{"formula": "InGaZnO4 (amorphous)", "case": "O atom (bonded to 1 In, 2 Ga and 1 Zn; 3.66 Å from the defect) at interstitial H (charge -1; as H on metal; nearest metals Zn at 1.6 Å, Ga at 1.7 Å, Zn at 3.0 Å, Zn at 3.2 Å and Ga at 3.3 Å)", "xc": "r2SCAN", "remark": "such values missed their lab check; a learned potential made the glass; usually not the lowest form at this charge", "quadrupole coupling C_Q of ¹⁷O [MHz]": -3.16, "field-gradient asymmetry η": 0.52}